Calculated properties

Task: estimate the a calculation of the electrons' pair interaction (RPA screening on LDA's bands) result for CaIrAl2 in Cmcm, No. 63.
Answer: Coulomb parameter μ 0.25